At the GGA-PBEsol level, a neutral Mg vacancy (next to 10 Mg, 1 Si and 1 Zn) in Mg14ZnSi (space group P-6m2) (32-atom cell) shows a D(E) averaged from about 0.4 eV below to about 0.4 eV above EF of 0.410 states/eV per atom.